DFT results

compound & space group & experimental value & functional & result \\
\hline
Ga4AlP2Bi3 & R3m & - & DFT (LDA) & ρ 6.317 g/cm^3; nearest-neighbor distance averaged over all atoms 2.492 Å; unit-cell edge length a 4.181 Å; cell parameter along the c axis 51.81 Å; ⟨d$_{NN}$⟩ (Bi site, 4-fold coordination) 2.657 Å \\
cubic Zr$_{3}$N$_{4}$ & Fd-3m & Zr3N4 (cubic (c-Zr3N4), I-43d): density 7.15 g/cm³ & DFT-PBEsol & ρ 5.844 g/cm^3; nearest-neighbor distance averaged over all atoms 2.123 Å; unit-cell edge length a 9.083 Å; mean distance between the Zr site and its first-shell neighbors 2.174 Å \\